Computed values

| crystal | space group | system | method | remark | result |
|---|---|---|---|---|---|
| monoclinic hafnia | - | complex formed by strontium incorporated on the hafnium sublattice and fluorine incorporated on the oxygen sublattice, charge state -1, at the O site coordinated by 3 Hf at 2.04–2.14 Å | r2SCAN | - | QTAIM charge of a single O atom 2.3 Å away from the defect centre -1.35 e; QTAIM charge of a single O atom 2.4 Å away from the defect centre -1.29 e; QTAIM charge of a single O atom 2.5 Å away from the defect centre -1.29 e; QTAIM charge of a single Hf atom 2.7 Å away from the defect centre 2.65 e; QTAIM charge of a single O atom 2.8 Å away from the defect centre -1.35 e; QTAIM charge of a single O atom 3.0 Å away from the defect centre -1.34 e |
| monoclinic zirconium dioxide | - | complex formed by tantalum incorporated on the zirconium sublattice and calcium incorporated on the zirconium sublattice, charge -1, atom: O with 1 Ta at 1.86 Å, 1 Zr at 2.16 Å and 1 Ca at 2.26 Å, 1.9 Å from the defect | r2SCAN | - | ground-state q<sub>Bader</sub>(O) -1.21 e; change in O Bader charge relative to the perfect crystal 0.09 e |
| α-aluminum oxide | - | complex formed by silicon incorporated on the aluminum sublattice and hafnium incorporated on the aluminum sublattice, charge state 0 | r2SCAN | - | q<sub>Bader</sub>(O) averaged over 3 atoms 1.9 Å from the defect center -1.52 e; q<sub>Bader</sub>(O) averaged over 3 atoms 2.5 Å from the defect center -1.68 e; q<sub>Bader</sub>(Al) averaged over 2 atoms 2.9 Å from the defect center 2.51 e; q<sub>Bader</sub>(O) averaged over 3 atoms 3.1 Å from the defect center -1.60 e; q<sub>Bader</sub>(Al) averaged over 3 atoms 3.1 Å from the defect center 2.50 e |
| bixbyite indium(III) oxide | - | complex formed by an oxygen self-interstitial and molybdenum incorporated on the indium sublattice, charge +1, on the In site with 6 O at 2.13 to 2.23 Å, atom: O with 1 Mo at 1.92 Å and 3 In at 2.27 to 2.38 Å, 1.9 Å from the defect | r2SCAN | - | ground-state q<sub>Bader</sub>(O) -1.19 e; change in O Bader charge relative to the perfect crystal 0.10 e |
| fluorinated bixbyite Y<sub>2</sub>O<sub>3</sub>(111) surface (3.1 bridging F/nm²) | - | O atom (in C2H3O2; bonded to C, and to 2 Y of the surface) of reacted acetic acid (split into C2H3O2 (on Y) and H (on O)), areal coverage of 0.52 per square nanometer | r2SCAN on r2SCAN+rVV10 geometries | other products may be lower | Bader atomic charge q(O) in the electronic ground state -1.33 e; Bader charge of O with the core hole (hole charge included) -0.76 e; Bader electrons gained by the adsorbate upon core-hole creation (overestimates the charge transfer) 0.15 |
| ZnO(0001) (wurtzite, hydroxylated, 5.6 bridging OH/nm²) | - | surface O atom (bonded to 2 H and Zn; donating 2 H bonds to O; 0.7 Å above the adsorbate-free surface's top heavy atom) beside intact adsorbed Mo(CO)6, areal coverage of 0.92 per square nanometer | r2SCAN on r2SCAN+rVV10 geometries | the slab has an unscreened polarization field; a bond of the surface opens | Bader atomic charge q(O) in the electronic ground state -1.33 e; Bader charge of O with the core hole (hole charge included) -1.02 e |
| α-cristobalite SiO2(101) with 4.9 single silanols per nm² | - | O atom (in C5CrO5; bonded to C) of the adsorbed product of the step Cr(CO)6 → Cr(CO)5* + CO, coverage 0.61 per nm² | r2SCAN on r2SCAN+rVV10 geometries | the product may have lower forms | Bader atomic charge q(O) in the electronic ground state -1.17 e; Bader charge of O with the core hole (hole charge included) -0.68 e; Bader electrons gained by the adsorbate upon core-hole creation (overestimates the charge transfer) 0.08 |
| hafnium orthosilicate | I4<sub>1</sub>/amd | complex formed by yttrium incorporated on the hafnium sublattice and fluorine incorporated on the oxygen sublattice, charge state 0 | r2SCAN | - | QTAIM charge of a single O atom 2.2 Å away from the defect centre -1.50 e; q<sub>Bader</sub>(O) averaged over 2 atoms 2.4 Å from the defect center -1.50 e; q<sub>Bader</sub>(O) averaged over 2 atoms 2.5 Å from the defect center -1.51 e; QTAIM charge of a single Si atom 2.8 Å away from the defect centre 3.19 e; QTAIM charge of a single Hf atom 3.0 Å away from the defect centre 2.73 e; q<sub>Bader</sub>(O) averaged over 2 atoms 3.2 Å from the defect center -1.50 e |